First-principles data

Compound; Case; Functional; Remark; Result
ZrO₂ (polar orthorhombic Pca2₁) doped with Y on 12.5% of the cation sublattice and charge-balanced by vacancies on 3.12% of O sites; (111) epitaxial film, +2% biaxial strain, alloy modeled by one Zr₂₈Y₄O₆₂ SQS; GGA-PBEsol; "not checked against measurements; the polar phase is strongly distorted; a more distorted form of the stress-free polar phase is lower; linear only in small fields"; "average clamped static dielectric constant 33.2; static relative permittivity ε_r along the film normal at constant strain 31.6; low-frequency dielectric constant along [100], the long axis, at constant strain 23.5; static dielectric tensor component ε_22 at constant strain 31.5; static dielectric constant along the polar c axis at fixed strain 44.6"
Ruddlesden-Popper Sr₂TiO₄ supercell (4 f.u.) in which Ba replaces 1 of the Sr atoms; stress-free, space group P4mm, the ideal Ruddlesden-Popper cell's axes a ≤ b, single domain at 0 K and fixed strain; r²SCAN+rVV10 with PBEsol's Born charges and ε∞; this method missed its lab check; "mean static relative permittivity 64.3; static dielectric tensor component ε_aa 86.6; static dielectric constant along b 86.6; total (ionic + electronic) dielectric constant in the c direction 19.7"